DFT results

DFT (r2SCAN) run on Na₃NiO₃ [P-3m1, #164] finished: formation energy = -1.31 eV/atom
DFT (r2SCAN) run on Fe₂IrTi [F-43m, #216] finished: formation energy = -0.43 eV/atom
r2SCAN+U run on KU2O6 [P4bm] finished: formation energy = -3.17 eV/atom
DFT (PBE) run on Cu₇S₈ [R-3m, #166] finished: formation energy = -0.17 eV/atom